Simulation summary

Si(111), with one H on each top Si atom, etch step (*Si)Si(OH)3 + H2O(g) → *SiH + Si(OH)4(g) (H2O breaking the last Si-Si back bond; once the site has reacted with 2 H2O), 1.15 nm² cell | r2SCAN+rVV10 (remark: may include the relief of strain in an etched pit) | change in perpendicular dipole moment per cell from the starting surface to the end of the step (positive towards the vacuum, any evolved gas removed) -0.15 e Å